First-principles data

At the r2SCAN ΔSCF on r2SCAN+rVV10 geometries level, a Cl atom (in ClF, which has no bond to the surface; bonded to F) of reacted ClF3 (split into ClF2 (on Hf) and F (on Hf)) on hydroxylated (-111) surface of monoclinic HfO2 with 2.3 terminal and 2.3 bridging OH groups per nm² (at a coverage of 0.76/nm²) (remark: its lab check passed, but had no case like this; other products may be lower; less sure, as electrons probably drifted into a level that the hole pulls down) shows a core-level Cl 2p3/2 binding energy (from the vacuum level of the adsorbate-free surface, calibrated to one measured line) of 205.66 eV.

According to r2SCAN, vacancy-mediated Pd diffusion in TiN (Fm-3m) (N-site species + V_N pair, chemical-potential range cut off by elemental precipitation or spontaneous vacancies, stability against other compounds not imposed) (remark: this method missed its lab check; diffusion in real samples may be far faster) has an activation energy of diffusion with equilibrium vacancies (Ti-rich) of 3.56 eV and an activation energy of diffusion with equilibrium vacancies (N-rich) of 5.78 eV.